rVV10 run on In3GaSe3S (space group Cm) (remark: without LO-TO splitting) finished: ω_max(Γ) = 263 cm-1
rVV10 run on HgB2C8N8 (space group P-3m1) (remark: without LO-TO splitting) finished: ω_max(Γ) = 2264 cm-1
HISS+SOC run on 2H-BaNiO3 (space group P63/mmc), -3% uniaxial strain along [0001] finished: theoretical energy gap = 3.86 eV
r2SCAN run on In3PAs2 (space group Cmc21) finished: lowest optical phonon frequency at Γ (imaginary shown as negative) = 45.36 cm-1, κl,avg (300 K) = 32.82 W m⁻¹ K⁻¹, average lattice thermal conductivity of the isotopically pure crystal at 300 K = 32.88 W m⁻¹ K⁻¹
MACE-MPA-0 (machine-learned potential) run on BaGaPO (space group P3m1) finished: VRH shear modulus G = 25.29 GPa, Hill Young's modulus EH = 65.44 GPa, single-crystal elastic constant C11 = 88.76 GPa, single-crystal elastic constant C12 = 32.64 GPa, single-crystal elastic constant C13 = 38.80 GPa, single-crystal elastic constant C33 = 78.07 GPa
PET-MAD-S 1.6 (machine-learned potential) run on AuCu2SbS4 (space group I-42m), +2% [001] uniaxial strain finished: lowest optical phonon frequency at Γ (imaginary shown as negative) = -31.37 cm-1
PBEsol+DMFT run on NiAs2 (space group C2/c), on the lattice of PdAs2 finished: largest long-lived d-shell local moment in the paramagnetic state = 0.184 μ_B, maximum instantaneous local moment of a d shell = 0.991 μ_B, quasiparticle mass enhancement 1/Z = 1.556
r2SCAN run on InBPSb (space group R3m) finished: E_form = 0.21 eV atom⁻¹